Calculations on monoclinic InMoO4F in No. 12 ([001] axis strained uniaxially by +1.5%) with GGA-PBEsol yield a static relative permittivity of 6.1.
With r²SCAN, we obtain for Sr2TlInBr5Cl in P1 a static relative permittivity of 11.7.
Calculations on monoclinic CsC2O2 in No. 12 ([010] axis strained uniaxially by -2.4%) with r²SCAN yield a static relative permittivity of 5.7.
With r²SCAN, we obtain for monoclinic ordered Ba1.5Sr0.5SiS4 in No. 5 a static relative permittivity of 10.4.
Calculations on trigonal CsSbTeO6 in No. 149 with GGA-PBEsol yield a static relative permittivity of 7.4.
Calculations on Sr2PtTeO6 in C2/m with GGA-PBEsol yield a static relative permittivity of 12.7.
Calculations on chalcopyrite AgAlSe2 with r²SCAN yield a static relative permittivity of 8.4.
With GGA-PBEsol, we obtain for tetragonal Rb2Cd2F4BrCl in No. 107 a static relative permittivity of 5.6.
With GGA-PBEsol, we obtain for RbIBr2 in R-3m (on the lattice of KIBr2) a static relative permittivity of 5.2.
With GGA-PBEsol, we obtain for Be2Si2P3Sb in C2 (remark: doubtful) a static relative permittivity of 12.3.
Calculations on monoclinic ordered K0.5Na0.5NbO3 in No. 6 (ε_biax = -2.25% in the (001) plane, all other strains zero) with r²SCAN yield a static relative permittivity of 47.2. As measured, unstrained K0.5Na0.5NbO3 (alloy, Amm2) has a static permittivity of 522 (at 10 kHz).
Calculations on orthorhombic ordered Ba0.5Ca0.5F2 in No. 36 with GGA-PBEsol yield a static relative permittivity of 10.3.